Computed values

formula	symmetry	theory	mean intraband plasma frequency [eV]	measured
Nb1 Se3	P21/m, monoclinic	r2SCAN+rVV10, from the Fermi surface	1.74	plasma energy 1.15 eV (along chain direction)
Ge1 Ta2	I4/mcm, tetragonal	r2SCAN, from the Fermi surface	3.61	-
Sr3Ru2O7	I4/mmm	r2SCAN, from the Fermi surface	2.82	-
La2 N1 Ni1	Cmcm, orthorhombic	r2SCAN, from the Fermi surface	3.37	-
Ru2 Sr1	Fd-3m, cubic	r2SCAN, from the Fermi surface	5.64	-
Rb2Cd3In	Pmma	r2SCAN, from the Fermi surface	3.21	-
As3 Se1 Ti2	P4mm, tetragonal	r2SCAN, from the Fermi surface	3.87	-
Nb1 Ni6 W1	Pmm2, orthorhombic	r2SCAN, from the Fermi surface	3.26	-
SrNiGe2	Cmcm	r2SCAN, from the Fermi surface	4.49	-
As2 Ni1 Sr1	Cmcm, orthorhombic	r2SCAN, from the Fermi surface	3.81	-
C1 Ti1 V2	Cmcm, orthorhombic	r2SCAN, from the Fermi surface	3.29	-
δ-Ni2Al3	P-3m1	r2SCAN, from the Fermi surface	5.36	-